{"compound": "CaCu3O12Sn4", "space_group": "Im-3", "method": "r2SCAN", "other spins edge below the valence band top [eV]": 0.50, "other spins edge above the conduction band bottom [eV]": 0.03}
{"compound": "F6LiMgV", "space_group": "P4_2nm", "method": "r2SCAN+U", "other spins edge below the valence band top [eV]": 3.13, "other spins edge above the conduction band bottom [eV]": 1.26}
{"compound": "YbGeF7", "space_group": "P21", "method": "r2SCAN", "other spins edge below the valence band top [eV]": 0.94, "other spins edge above the conduction band bottom [eV]": 4.61}
{"compound": "Tl2ZnNp3O12", "space_group": "P-1", "method": "r2SCAN+U", "other spins edge below the valence band top [eV]": 0.11, "other spins edge above the conduction band bottom [eV]": 0.01}
{"compound": "C2Ce2N4O", "space_group": "C2/c", "method": "r2SCAN", "other spins edge below the valence band top [eV]": 2.31, "other spins edge above the conduction band bottom [eV]": 0.55}
{"compound": "C26H28CoN6O8", "space_group": "P-1", "method": "r2SCAN+rVV10", "other spins edge below the valence band top [eV]": 0.32, "other spins edge above the conduction band bottom [eV]": 0.06}
{"compound": "Cl6Pu", "space_group": "R-3", "method": "r2SCAN+rVV10", "other spins edge below the valence band top [eV]": 0.49, "other spins edge above the conduction band bottom [eV]": 0.95}
{"compound": "SrNiCoF6", "space_group": "P-31c", "method": "r2SCAN+U", "other spins edge below the valence band top [eV]": 0.73, "other spins edge above the conduction band bottom [eV]": 0.47}
{"compound": "MoO8RbS2", "space_group": "P-3", "method": "r2SCAN+U", "other spins edge below the valence band top [eV]": 1.40, "other spins edge above the conduction band bottom [eV]": 0.17}
{"compound": "Cs4PuF7", "space_group": "C2/m", "method": "r2SCAN+U", "other spins edge below the valence band top [eV]": 3.30, "other spins edge above the conduction band bottom [eV]": 0.22}
{"compound": "AuO4Rb4", "space_group": "I4/m", "method": "r2SCAN", "other spins edge below the valence band top [eV]": 0.16, "other spins edge above the conduction band bottom [eV]": 2.64}
{"compound": "AmO6RaSbSr", "space_group": "P-1", "method": "r2SCAN", "other spins edge below the valence band top [eV]": 2.52, "other spins edge above the conduction band bottom [eV]": 1.39}
{"compound": "CeB2O4Cl", "space_group": "P-1", "method": "r2SCAN+U", "other spins edge below the valence band top [eV]": 1.93, "other spins edge above the conduction band bottom [eV]": 0.85}
{"compound": "AmKSe4Si", "space_group": "P2_1", "method": "r2SCAN+rVV10", "other spins edge below the valence band top [eV]": 0.39, "other spins edge above the conduction band bottom [eV]": 2.46}
{"compound": "CeP2", "space_group": "Cc", "method": "r2SCAN", "other spins edge below the valence band top [eV]": 0.73, "other spins edge above the conduction band bottom [eV]": 0.02}
{"compound": "LiMo2O11P2", "space_group": "P2_1/m", "method": "r2SCAN+U", "other spins edge below the valence band top [eV]": 0.01, "other spins edge above the conduction band bottom [eV]": 0.01}